Calculated properties

crystal, space group, system, theory, remark, highest-frequency Γ mode without LO–TO splitting [cm⁻¹]
Pb2AlTaO6, Fm-3m, at 6 GPa, hybrid DFT (HSE06), without LO-TO splitting, 881
Al2AsPSe6Te2, "P1, No. 1", -, DFT-PBEsol, without LO-TO splitting, 404
Rb2H2Te, C2/c, +0.8% biaxial strain in the (100) plane, DFT-PBEsol, without LO-TO splitting, 4056
SnSTe, "P63mc, No. 186", uniaxial strain ∥ [1-100]: +1%, HSE06+D3(BJ), without LO-TO splitting, 298
ordered Hg0.5Zn0.5Se, "I-42d, No. 122", at a pressure of 4.5 GPa, GAM, without LO-TO splitting, 215
CdCN2, I-42d, -, DFT (r2SCAN), without LO-TO splitting, 2076
HfIr2Si2, "I4/mmm, No. 139", lattice parameters set to HfNi2Si2 values, PET-OMat-S (machine-learned potential), without LO-TO splitting, 687
Rb2YSbTe4, "P2/m, No. 10", -, PET-OMat-S (machine-learned potential), without LO-TO splitting, 163
Zr3SSe5, P3m1, -, r²SCAN+rVV10, without LO-TO splitting, 314
NiCrF6, R-3, on the lattice of NiMoF6, DFT-PBEsol, without LO-TO splitting, 535
LaMg6Al2, "P4/mmm, No. 123", -, PET-MAD-S 1.6 (machine-learned potential), without LO-TO splitting, 368
AgHg2GaS4, "I-42m, No. 121", -, HISS+SOC, without LO-TO splitting, 353